Computed values

[HSE06] BaCuAs in I41md, #109: calculated direct gap E_g,dir = 0.728 eV
[r²SCAN+D3(BJ)] InSeS in C2/m (remark: doubtful): effective mass of electrons = 0.37 m0
[r²SCAN+rVV10] SrYFe2O5 in P4/mmm, #123: magnetic moment = 0.94 μB/atom
[r2SCAN] MgPt4PdSb in P4/mmm, #123, +1.5% biaxial strain in the (001) plane, other dimensions held (remark: doubtful): strain energy = 9.050 meV per atom
[PBEsol] Hf2Mg2C in R-3m, #166: density of states N(E) averaged over approximately E_F ± 0.2 eV = 0.422 states/eV per atom
[HSE06] IrPd7 in Fm-3m, #225: V/N = 14.7 Å^3/atom
[r2SCAN] GaAlSTeSe in P1, #1: energy relative to the P1 ordering with 71% unlike pairs = 8.583 meV per atom
[HSE06] MgVN2 in P63/mmc: magnetic moment = 0.25 μB/atom
[rev-vdW-DF2] MgGe2ZnO4 in Pmm2, #25 (remark: doubtful: the gap is so narrow that the bands may be crossed or inverted): calculated direct gap E_g,dir = 0.068 eV
[HSE06] Ca2CdH6 in I4/mmm: calculated bandgap = 0.76 eV
[rVV10] C12H10Cl2ZnN2O4 in P-1, #2: calculated direct gap E_g,dir = 2.425 eV
[r²SCAN+D3(BJ)] C2N2Te in Cmce, #64: reciprocal of the direction-averaged inverse hole effective mass = 1.188 m0
[r2SCAN] VTaO4 in P2/c, #13: formation enthalpy = -2.93 eV per atom
[PBEsol] yttrium sulfofluoride in P4/nmm, #129, on the lattice of NdSF: onset of the high-absorption region (α ≥ 10/μm) = 3.431 eV, spectral reflectance at 589 nm = 21.56 %, RI at 589 nm = 2.730, extinction coefficient κ (λ = 589 nm) = 0.096, RI at 193 nm = 1.622, extinction coefficient κ (λ = 193 nm) = 2.307
[PBEsol] Li6PO5Cl in F-43m: formation enthalpy = -2.25 eV per atom
[SCAN+rVV10] FeBi2O6 in Pnnm, #58: density of states N(E) averaged over approximately E_F ± 0.4 eV = 0.283 states/eV per atom, spin polarization around the Fermi energy = -2.55 %, largest local magnetic moment (spin contribution) = 2.072 μ_B